wurtzite GaN with 25% Nd on the cation sublattice, no applied stress, one quasirandom Ga36Nd12N48 supercell, single-domain homogeneous reversal by way of the h-BN-type structure / DFT-PBEsol (remark: not checked against measurements) / switching barrier: 333.6 meV per formula unit / energy of the reversed state relative to the start, with the dopants left in place: 11.4 meV per formula unit / spontaneous polarization (half the charge switched along c): 112.9 μC/cm²
wurtzite-structure GaN containing 12.5 at.% lithium and 25 at.% hafnium relative to total cations, no applied stress, one quasirandom Ga30Hf12Li6N48 supercell, single-domain homogeneous reversal by way of the h-BN-type structure / DFT-PBEsol (remark: not checked against measurements) / switching barrier: 132.1 meV per formula unit / energy of the reversed state relative to the start, with the dopants left in place: -2.6 meV per formula unit / spontaneous polarization (half the charge switched along c): 110.4 μC/cm²
wurtzite ZnS with 41.7% Cd on the cation sublattice, no applied stress, one quasirandom Zn28Cd20S48 supercell, single-domain homogeneous reversal by way of the h-BN-type structure / DFT (LDA) (remark: not checked against measurements) / switching barrier: 288.0 meV per formula unit / energy of the reversed state relative to the start, with the dopants left in place: -0.2 meV per formula unit / spontaneous polarization (half the charge switched along c): 61.3 μC/cm²
Sc,H-codoped polar orthorhombic ZrO2 (Pca2₁) with Sc on 6.25% of cation sites and H on 3.12% of anion sites, zero stress, single Zr30Sc2O62H2 SQS, homogeneous polarization switching via Pbcm, O ions crossing the cation planes / DFT (LDA) (remark: not checked against measurements) / switching barrier: 124.7 meV per formula unit / energy of the reversed state relative to the start, with the dopants left in place: -0.1 meV per formula unit / spontaneous polarization (half the charge switched along c): 65.2 μC/cm²
12.5 cat% Y-doped polar orthorhombic HfO2 (Pca21) with charge-compensating vacancies on 3.12% of the oxygen sites and dopants sequentially filling neighboring cation layers perpendicular to the c axis, tetragonal-phase-mediated homogeneous ferroelectric switching, Hf28Y4O62 supercell, zero external stress / r2SCAN+rVV10 (remark: not checked against measurements; a more distorted form of the stress-free polar phase is lower) / switching barrier: 34.6 meV per formula unit / energy of the reversed state relative to the start, with the dopants left in place: 11.3 meV per formula unit
polar Pca2₁ phase of Hf0.5Zr0.5O2 with 3.12 cat.% Mg and compensating vacancies on 1.56% of O sites, (001) epitaxial film, biaxial strain of +3%, alloy modelled by one Zr16Hf15MgO63 SQS, spatially uniform switching by oxygen transit through the metal planes, via Pbcm / r2SCAN+rVV10 (remark: not checked against measurements) / switching barrier: 156.0 meV per formula unit / energy of the reversed state relative to the start, with the dopants left in place: 0.8 meV per formula unit / spontaneous polarization (half the charge switched along c): 72.1 μC/cm²
wurtzite-structure AlN containing 16.7 at.% calcium and 16.7 at.% zirconium relative to total cations, (0001) layer under equibiaxial strain of 0%, one Al32Ca8Zr8N48 special quasi-random cell, domain-wall-free polarity inversion through the h-BN-like layered structure / DFT (LDA) (remark: not checked against measurements) / switching barrier: 264.2 meV per formula unit / energy of the reversed state relative to the start, with the dopants left in place: -17.5 meV per formula unit / spontaneous polarization (half the charge switched along c): 110.8 μC/cm²
wurtzite Al0.67Sc0.33N with Zn on 8.33% of the cation sites and Hf on 8.33% of the cation sites, stress-free, one quasi-random Al24Sc16Hf4Zn4N48 cell, uniform polarization reversal through the layered hexagonal structure / DFT (LDA) (remark: not checked against measurements) / switching barrier: 14.4 meV per formula unit / energy of the reversed state relative to the start, with the dopants left in place: 4.3 meV per formula unit / spontaneous polarization (half the charge switched along c): 80.7 μC/cm²
wurtzite AlN with Zn on 8.33% of the cation sites and Hf on 8.33% of the cation sites, (0001) film at -2% biaxial strain, one quasi-random Al40Zn4Hf4N48 cell, lowest unconstrained path found for polarization reversal in 48 formula units / DFT-r2SCAN (remark: not checked against measurements) / switching barrier: 90.2 meV per formula unit
wurtzite-structure GaN containing 16.7 at.% calcium and 16.7 at.% titanium relative to total cations, (0001) film, 0% biaxial strain, one Ga32Ca8Ti8N48 SQS, lowest-barrier unconstrained switching path found, 48 f.u. / DFT (LDA) (remark: not checked against measurements) / switching barrier: 71.2 meV per formula unit
polar Pca2₁ phase of HfO2 with 6.25 cat.% Ca and compensating vacancies on 3.12% of O sites, ε = 0% (biaxial), (001) film, Hf30Ca2O62 SQS supercell, uniform P reversal along the tetragonal-mediated path / DFT-PBEsol (remark: not checked against measurements; the tetragonal structure is distorted) / switching barrier: 56.0 meV per formula unit / energy of the reversed state relative to the start, with the dopants left in place: 37.8 meV per formula unit / spontaneous polarization (half the charge switched along c): 45.1 μC/cm²
wurtzite-structure GaN containing 4.17 at.% beryllium and 4.17 at.% hafnium relative to total cations, zero stress, one Ga44Be2Hf2N48 SQS supercell, best unconstrained minimum-energy path found for switching 48 f.u. / DFT (LDA) (remark: not checked against measurements) / switching barrier: 114.9 meV per formula unit